Simulation summary

1. gaseous Mn(EtCp)2: r²SCAN-D4//PBE0-D3(BJ) (remark: a ground state's spin is unsure) energy of the sextet relative to the doublet 35.3 kJ/mol
2. gaseous Mn(MeCp)2: r²SCAN-D4//PBE0-D3(BJ) (remark: a ground state's spin is unsure) energy of the sextet relative to the doublet 34.1 kJ/mol